DFT results

Formula & Space group & Case & Functional & Remark & Result \\
\hline
YMgGaO4 & Pnma & - & HSE06 & - & calculated bandgap 5.6 eV \\
orthorhombic LiHf$_3$NiPd$_2$AlSn$_2$ & #44 & - & r2SCANh & - & calculated minimum vertical gap between the valence and conduction bands 1.00 eV; calculated band gap with SOC 0.87 eV; crystal density 9.89 g cm⁻³; formation energy ΔE$_{cp}$ relative to the most competing phases 15 meV atom⁻¹ \\
Mg3HfBe2B26 & P1 & - & HSE06 & - & calculated bandgap 1.2 eV \\
orthorhombic BaSrGe$_2$ (barium strontium germanide) & #59 & - & r²SCAN & - & modulus of rigidity 24 GPa; Young's modulus of elasticity 59 GPa \\
orthorhombic Sc-Fe-Ru-Al compound Sc$_2$Fe$_2$RuAl(110) surface & #63 & - & r²SCAN & - & work function 3.4 eV \\
trigonal HoRh$_2$P$_2$ (holmium rhodium phosphide) & #164 & - & r²SCAN & 4f moments left out & magnetic moment 0.0 μB per atom \\
tetragonal Mn-Au-Hg compound MnAuHg(110) surface & #129 & - & r²SCAN & - & work function 4.5 eV \\
CsMg2RhTa3O11(OH) & P-1 & - & r²SCAN & - & average surface energy of the equilibrium crystal shape 0.78 J/m^2; fractional area of the dominant set of symmetry-equivalent faces on the Wulff polyhedron 36 %; ECS flatness 1.13; crystal elongation from the Wulff construction 1.8; sphericity (Wulff construction) 0.84; ΔE$_f$ (5 nm particle) -2.509 eV per atom \\
rhombohedral Mg$_2$Sn$_5$Te$_8$ (magnesium tin telluride) & #166 & - & r²SCAN & - & heat of formation -0.4 eV per atom \\
hexagonal Gd$_4$NiGe$_3$O$_{13}$ & #173 & - & r²SCAN & the magnetic order is undecided & magnetic moment 0.0 μB per atom \\
tetragonal Mn$_2$FeRh$_4$Sb (manganese iron rhodium antimonide) & #123 & - & r²SCAN & - & magnetic moment 0.6 μB per atom \\
CeCmO4 & I41/amd & - & r²SCAN & - & crystal density 9.44 g cm⁻³; formation energy ΔE$_{cp}$ relative to the most competing phases 8 meV atom⁻¹; energy of cohesion 6.55 eV per atom \\
triclinic HfTiO$_4$ (hafnium titanium oxide) & #2 & - & HSE06 & - & magnetic moment 0.0 μB per atom \\
rhombohedral Li$_2$Sn$_2$TeSe$_2$ & #166 & - & r2SCAN+rVV10 & - & V/N 25 Å³ per atom \\
TiTa2ON4 & Cmcm & (110) surface & r²SCAN & - & E$_{surf}$ 1.2 J/m^2 \\
orthorhombic Ca$_7$YCr$_7$SiO$_{32}$ & #23 & - & r2SCAN+U & - & B$_0$ 85 GPa \\